Calculated properties

We ran r²SCAN on an O atom (bonded to 3 In and 1 Ga; to 2 In and 1 Ga without the defect; 3.63 Å from the defect) at an O vacancy holding one H (charge -1; as H on metal; the missing O was bonded to 2 In and 1 Ga; nearest metals Zn at 1.5 Å, In at 1.9 Å, Zn at 2.1 Å, Zn at 2.6 Å and Ga at 3.0 Å) in InGaZnO₄ (amorphous, quench rate = 270 K/ps) (remark: not checked against measurements; a learned potential made the glass; metals trap two of the electrons, and in HSE06 such forms are almost never as stable as charge +1; includes a lasting rearrangement of the glass; without the cell's charged background, about 0.2 eV higher per unit of positive charge; with the core hole its sign may differ) and found that its initial-state chemical shift of the O 1s binding energy from its mean in the defect-free film is 0.31 eV and its change in the atom's initial-state O 1s binding energy on introducing the defect is 0.16 eV.